{"compound": "KYSSe", "space_group": "R3m, #160", "method": "r2SCAN", "lowest ω_opt(Γ) (< 0 if imaginary) [cm-1]": 104.6}
{"compound": "In₃AsS₂", "space_group": "C2/m, #12", "method": "r2SCAN", "volume [Å3/atom]": 22.5}
{"compound": "KBaBO₃", "space_group": "C2/m, #12", "method": "r2SCAN", "lowest ω_opt(Γ) (< 0 if imaginary) [cm-1]": 67.00, "mean electronic dielectric constant ε∞": 2.960, "long-wavelength refractive index n∞ averaged over polarisation directions": 1.721}
{"compound": "Ca2TiO4", "space_group": "Pbam", "method": "r2SCAN", "E_form [eV per atom]": -3.35}